Q: What does r²SCAN+rVV10 give for ZnSnN2 (zinc tin nitride) (P-4m2, tetragonal) (temperature: 300)?
A: The lattice thermal conductivity in its best direction at 300 K by the Boltzmann equation in r2SCAN is 70.53 W/(m K), the mean lattice thermal conductivity with one isotope of each element at 300 K by the Boltzmann equation in r2SCAN is 80.05 W/(m K), the share of the heat-carrying phonons' scattering that is by four-phonon collisions at 300 K by the Boltzmann equation in r2SCAN is 5.7 %, the free path beyond which half of the heat is carried at 300 K by the Boltzmann equation in r2SCAN is 169.8 nm, the lattice thermal conductivity along a at 300 K by the Boltzmann equation in r2SCAN is 70.53 W/(m K) and the lattice thermal conductivity along b at 300 K by the Boltzmann equation in r2SCAN is 70.53 W/(m K).

Q: What does r2SCAN give for Zn2SnS4 (zinc tin sulfide) (I-4, tetragonal)?
A: The volume is 22.4 Å³ per atom.

Task: estimate the PBEsol result for the Mg-Ni-Cd compound Mg2Ni3Cd3 (P4/mmm, tetragonal).
Answer: density 7.46 g/cm³, energy above competing phases 87 meV/atom and states at Fermi level 0.49 per eV per atom

Q: What does Boltzmann equation in the hybrid HSE06 give for La5NdAl6O18 (lanthanum neodymium aluminum oxide) (P321, trigonal) (temperature: 300, grain: 20)?
A: The mean lattice thermal conductivity at 300 K by the Boltzmann equation in HSE06 is 7.38 W/(m K), the lattice thermal conductivity in its worst direction at 300 K by the Boltzmann equation in HSE06 is 6.60 W/(m K), the ratio of the best direction's lattice thermal conductivity to the worst's at 300 K by the Boltzmann equation in HSE06 is 1.36, the mean width of the phonons, as a share of their frequency, at 300 K by the Boltzmann equation in HSE06 is 2.39 % and the mean lattice thermal conductivity in HSE06 at 300 K in grains of 20 nm is 5 W/(m K).

Q: What does HSE06 give for MgGa2Se2Br2 (R-3m, rhombohedral)?
A: The theoretical least direct gap is 2.47 eV.

Q: What does r²SCANh give for K2NaLaTc2O10 (P-4m2, tetragonal)?
A: The energy of formation is -2.00 eV per atom.

Task: estimate the r2SCAN result for the (110) surface of Fe3PdAs8 (P2/m).
Answer: work function 5.02 eV

Q: What does r2SCAN give for NdZn4 (Cmcm)?
A: The resistivity at 300 K is 30.3 μΩ cm.